Within HSE06-D3(BJ) on r²SCAN+rVV10 geometries, one CO2 molecule on free-standing monolayer h-BN with a triangular nine-atom hole (six B and three N) whose 9 rim atoms each carry one H (transition-state structure for through-plane transport) is found to have a calculated zone-center energy gap in a periodic sheet of 96 atoms of 5.26 eV.
one Ar atom on free-standing monolayer h-BN with a six-atom hole (one ring) whose 6 rim atoms each carry one H (at the physisorption minimum) was studied in HSE06-D3(BJ) on r²SCAN+rVV10 geometries, where its calculated zone-center energy gap in a periodic sheet of 72 atoms equals 5.67 eV.
Within r²SCAN+rVV10, one Ar atom on free-standing monolayer 1H-WS2 with one S vacancy in the upper face (in its physisorption well on the upper side) is found to have a calculated zone-center energy gap in a periodic sheet of 80 atoms of 1.48 eV.
Within HSE06-D3(BJ) on r²SCAN+rVV10 geometries, H₂S (one molecule) on hexagonal bilayer SiO₂ (free-standing, no defects) (at the physisorption minimum) is found to have a calculated zone-center energy gap in a periodic sheet of 84 atoms of 4.97 eV.
Within HSE06-D3(BJ) on r²SCAN+rVV10 geometries, one H2O molecule on free-standing monolayer 1H-WS2 with two S vacancies, one in each face and as close as they can be (at the physisorption minimum) (remark: the molecule can also react with the sheet) is found to have a calculated zone-center energy gap in a periodic sheet of 79 atoms of 1.80 eV.